## HfAu<sub>5</sub>Zn<sub>4</sub> (110) (space group P4/mmm), 4.4 Å thick layer
hybrid DFT (HSE06) results
remark: doubtful: it includes the strain energy of another functional's geometry
γ<sub>surf</sub>: 0.99 J m⁻²

## BaGaTaO<sub>5</sub> (space group C2/c), Pb dopant on a Ga site (Pb<sub>Ga</sub>), on 1 of 4 sublattice sites
DFT-PBEsol results
net spin magnetization integrated over the cell: 0.998 μ_B
maximum local spin moment: 0.165 μ_B

## CrIr2Rh (space group Ama2)
r²SCAN-L results
density of states within about 0.2 eV of the Fermi energy: 0.844 states/eV per atom
spin polarization around the Fermi energy: 40.13 %
maximum local spin moment: 1.547 μ_B

## Ge<sub>11</sub>Si (space group C2), neutral Ge-site vacancy (V<sub>Ge</sub>) (site 4 of 6), supercell size: 48 atoms
vdW-DF3-opt1 results
theoretical energy of the lowest unoccupied state relative to the highest occupied state: 0.000 eV